Computed values

## hexagonal gallium(III) nitride, interstitial nitrogen paired with an iron substitutional on gallium (Nᵢ–Fe(Ga)), charge +2, spin 2, about C1 symmetry, nucleus: Ga with 4 N at 1.94 to 1.97 Å, 3.26 Å from the atom with the most spin
DD-PBE0 on HSE06 geometries results
remark: may be spin-contaminated; the sign means little, as η is near 1
e²qQ/h for ⁶⁹Ga: 7.16 MHz